First-principles data

Calculations on Y on Si's site in beta-Si3N4 in P63/m (charge +1, spin 1, about Cs symmetry) with r2SCAN on HSE06 geometries yield a total spin-up minus spin-down population of the N atoms of 2.00 electrons, a total spin-up minus spin-down population of the Si atoms of 0.00 electrons and a total spin-up minus spin-down population of the Y atoms of 0.00 electrons.